With r²SCAN, we obtain for Ca2Sc2FeAl3 (P4/mmm, no. 123) a largest local moment of 3.09 μ_B, a magnetization of 0.16 T, an unsigned degree of spin polarisation at E_F of 7 % and a ferromagnetic stabilization energy relative to the lowest competing magnetic order of 5 meV per magnetic atom. Calculations on KO3 (I4/mcm, no. 140) with r²SCAN yield a largest local moment of 0.30 μ_B, a magnetization of 0.00 T and a ferromagnetic stabilization energy relative to the lowest competing magnetic order of -2 meV per magnetic atom. With r2SCAN+U+rVV10, we obtain for CrO(PO4) (Pnma, no. 62) a largest local moment of 0.83 μ_B, a magnetization of 0.00 T and a ferromagnetic stabilization energy relative to the lowest competing magnetic order of -6 meV per magnetic atom.